Calculated properties

1:2 ordered perovskite Nb2MgCa3O9
functional: r2SCAN meta-GGA
effective mass of electrons: 1.50 mₑ

MnFeB2 (P21/m)
functional: r2SCAN meta-GGA
elastic constant C46: -2.8 GPa

Ag3PdY4 (P4/mmm)
functional: r2SCAN meta-GGA
DOS at the Fermi level: 0.62 per eV per atom

Zn2AsBr (I-42d)
functional: r2SCAN+rVV10
calculated smallest direct gap: 1.78 eV

NbCeRbO5 (C2/c)
functional: r2SCAN meta-GGA
effective hole mass along the crystallographic c axis: 0.58 mₑ
effective hole mass parallel to b: 25 mₑ

CrSrF4 (I4/mcm)
functional: r2SCAN+U
magnetic moment: 0.67 μB/atom

CuLaSi (P63/mmc)
functional: r2SCAN meta-GGA
reflectance dip wavelength: 500 nm
dip reflectivity R_dip: 37 %

NpPdBr6 (C2/m)
functional: r2SCAN+rVV10 shifted to the HSE06 gap
n_∞: 2.20
high-frequency dielectric constant: 4.82
589 nm refractive index: 2.44
optical birefringence (λ → ∞): 0.065
birefringence value (Δn) at λ = 589 nm: 0.118
optical absorption edge at 1 μm⁻¹ (direct transitions only): 2.41 eV

SnRh2Ca (P4/mmm)
functional: r2SCAN meta-GGA
product of resistivity and electron mean free path along the least favourable axis: 38.2 ×10⁻¹⁶ Ω m²

OsHgBr6 (C2/c)
functional: r2SCAN+rVV10
Hg 5d orbital occupancy per atom: 10
DOS-weighted average of E − E_VBM over occupied Hg 5d states: -6.18 eV
Os 5d orbital occupancy per atom: 6.3
DOS-weighted average of E − E_VBM over occupied Os 5d states: -2.79 eV
Br 4p orbital occupancy per atom: 5.3
DOS-weighted average of E − E_VBM over occupied Br 4p states: -2.40 eV

AuK8I3Br4 (R-3m)
functional: r2SCAN+rVV10
shortest K–Br distance: 3.28 angstrom
shortest K–Au distance: 3.39 angstrom
shortest K–I distance: 3.45 angstrom

Tm5CsTe8 (C2/m)
functional: r2SCAN+rVV10
remark: 4f levels left out
E above hull: 1 meV per atom
density: 6.76 g/cc
SOC-corrected formation energy: -1.631 eV atom⁻¹

NiAcH4 (P21/m)
functional: r2SCAN meta-GGA
heat of formation: -0.53 eV atom⁻¹

InPtNi2 (P4/mmm)
functional: r2SCAN meta-GGA
modulus of rigidity (G): 76.4 GPa
Young's modulus: 201 GPa
Poisson ratio (ν): 0.32
density: 12.7 g/cc
bulk modulus: 183 GPa
universal elastic anisotropy index: 0.73

PuMgKCl6 (P-31c)
functional: r2SCAN+U
DOS-weighted average of E − E_VBM over occupied Cl 3p states: -2.77 eV

CuTa2O6 (C2/m)
functional: r2SCAN meta-GGA
effective electron mass at 19° to the ab-plane normal: 2.7 mₑ
electron effective mass along [010]: 6.5 mₑ
m_e* (19° from [100]): 31 mₑ